amorphous multicomponent oxide with In, Ga and Zn cations in a mole ratio of 1:3:2, Ga atom (bonded to 5 O; 3.11 Å from the defect) at an O vacancy holding one H (charge +1; as H on metal; the missing O was bonded to 3 Ga; nearest metals Ga at 1.7 Å, Ga at 1.9 Å, Ga at 2.0 Å, Zn at 3.5 Å and Zn at 3.5 Å) | r2SCAN (remark: such values missed their lab check; a learned potential made the glass) | ⁷¹Ga QCC (C_Q): 31.4 MHz | asymmetry η_Q of the quadrupole coupling tensor: 0.25
amorphous multicomponent oxide with In, Ga and Zn cations in a mole ratio of 1:1:2, Ga atom (bonded to 4 O; 3.95 Å from the defect) at an O vacancy (charge +2; the missing O was bonded to 2 Ga and 1 Zn; nearest metals Zn at 1.9 Å, Ga at 2.2 Å, Zn at 2.5 Å, Zn at 2.6 Å and Ga at 2.9 Å) | r2SCAN (remark: such values missed their lab check; a learned potential made the glass; includes a lasting rearrangement of the glass) | ⁷¹Ga QCC (C_Q): -9.7 MHz | asymmetry η_Q of the quadrupole coupling tensor: 0.50
amorphous multicomponent oxide with In, Ga and Zn cations in a mole ratio of 1:2:1, Ga atom (bonded to 4 O at 1.79 to 1.90 Å) (the lower in coupling of 2 such), pristine, quenched model 1 | HSE06 on r²SCAN geometries (remark: such values missed their lab check; a learned potential made the glass; the sign means little, as η is near 1) | ⁷¹Ga QCC (C_Q): 18.3 MHz
amorphous In-Ga-Zn oxide (In:Ga:Zn = 3:1:2), Ga atom (bonded to 5 O at 1.90 to 2.02 Å), defect-free, quenched sample 2 | r2SCAN (remark: such values missed their lab check; a learned potential made the glass) | ⁷¹Ga QCC (C_Q): 12.5 MHz | asymmetry η_Q of the quadrupole coupling tensor: 0.57
amorphous InGaZnO4 (cooled at 3 K/ps), Ga atom (bonded to 4 O; 3.87 Å from the defect) (the lower in coupling of 2 such) at an O vacancy holding one H (charge +1; as H on metal; the missing O was bonded to 2 In and 1 Zn; nearest metals Zn at 1.8 Å, In at 2.1 Å, In at 2.1 Å, Ga at 3.3 Å and Zn at 3.5 Å) | HSE06 on r²SCAN geometries (remark: such values missed their lab check; a learned potential made the glass) | ⁷¹Ga QCC (C_Q): -28.6 MHz
amorphous GaZnO_x (Ga/Zn = 1/1), Ga atom (bonded to 4 O; 2.56 Å from the defect) at interstitial H (charge +1; as a hydroxyl; nearest metals Ga at 2.4 Å, Ga at 2.6 Å, Zn at 2.6 Å, Zn at 2.6 Å and Zn at 2.6 Å) | HSE06 on r²SCAN geometries (remark: such values missed their lab check; a learned potential made the glass; includes a lasting rearrangement of the glass) | ⁷¹Ga QCC (C_Q): 26.7 MHz
amorphous multicomponent oxide with In, Ga and Zn cations in a mole ratio of 1:3:6, Ga atom (bonded to 4 O; 2.25 Å from the defect) at interstitial H (charge -1; as H on metal; nearest metals Ga at 1.6 Å, Ga at 2.3 Å, Zn at 2.6 Å, Zn at 3.1 Å and Zn at 3.3 Å) | r2SCAN (remark: such values missed their lab check; a learned potential made the glass; usually not the lowest form at this charge) | ⁷¹Ga QCC (C_Q): -21.3 MHz | asymmetry η_Q of the quadrupole coupling tensor: 0.55
amorphous multicomponent oxide with In, Ga and Zn cations in a mole ratio of 3:2:1, Ga atom (neighbours O at 1.85, 1.89, 1.91 and 2.03 Å; H at 1.67 Å; nearest metal Ga at 2.79 Å; 1.67 Å from the defect) at an O vacancy holding one H (charge -1; as H on metal; the missing O was bonded to 2 In and 2 Ga; nearest metals Ga at 2.0 Å, In at 2.1 Å, In at 2.2 Å, Ga at 2.2 Å and In at 3.5 Å) | HSE06 on r²SCAN geometries (remark: such values missed their lab check; a learned potential made the glass; metals trap two of the electrons, and in HSE06 such forms are almost never as stable as charge +1) | ⁷¹Ga QCC (C_Q): 11.0 MHz | asymmetry η_Q of the quadrupole coupling tensor: 0.69